Calculated properties

Ba3 S1 Se2 (P-3m1, #164) by DFT-LDA → theoretical smallest direct gap 1.876 eV
FePdNi (I4mm) by DFT (PBEsol) → bulk modulus B_0 206 GPa
C1 Ge3 Si2 (Imm2, #44), +0.75% shear strain between [010] and [100] by GFN1-xTB (tight binding) → theoretical band gap E_g 0.0 eV
Cu2 V1 (P6/mmm, #191) by DFT (PBEsol) → min. optical phonon freq. at Γ (imag. as negative) 77.85 1/cm, ρ_ab (phonon-limited, 300 K) 32.92 μΩ·cm, phonon-limited resistivity along the c axis at 300 K 15.15 μΩ·cm, electron-phonon coupling constant λ 0.253, 300 K electron mean free path 8.815 nm